DFT results

SnF4(001) surface, top Sn atom (originally bonded to 6 F) carrying 3 SCH3 (the surface has 3 F fewer), 1.65 nm² supercell by r2SCAN+rVV10 (remark: a state may be metastable) -> Bader charge q of the tin atom 2.19 e, combined Bader charge of the ligands -0.79 e, outward displacement Δz of the tin atom 0.74 Å, shortest bond distance from the Sn atom to the surface 2.10 Å, CN of Sn to the surface (remaining bonds, excluding ligands) 2